crystal, symmetry, theory, ΔH_f [eV/atom], experiment
Li2SrSiTe4, P3_121, r²SCAN+rVV10, -0.96, -
CuZn, P2_13, r2SCAN, -0.05, "CuZn (Pm-3m): formation enthalpy -23 kJ/mol, or -0.12 eV/atom"
BeHfN2, P3m1, r2SCAN, -1.45, -
rock-salt SnP, Fm-3m, PBEsol, -0.07, -
Fe3Te, P4/nmm, r2SCAN, 0.06, -
SrZnO2, I-4m2, r2SCAN, -2.15, -
Mo3Si4As4Se2S6, Cm, r2SCAN, -0.55, -
Ga4BiSb3, I-42m, r2SCAN, -0.18, -
Ti2CH2, P-3m1, optB86b-vdW, -0.81, -
PbBiCrTiO6, R3, r²SCAN+U, -2.17, -
Pb5Cu2Se6, R-3m, HSE06, -0.51, -
LaIrPt2Si, P4mm, r2SCAN, -1.04, -